DFT results

Q: What does PET-MAD-S 1.6 (machine-learned potential) give for hexagonal NaNbS₂ [P6₃/mmc, No. 194] (remark: without LO-TO splitting)?
A: The top optical phonon is 398 cm⁻¹.

Q: What does PET-OMat-S (machine-learned potential) give for trigonal Ga₃PAsSb [P3m1, No. 156] (remark: without LO-TO splitting)?
A: The top optical phonon is 334 cm⁻¹.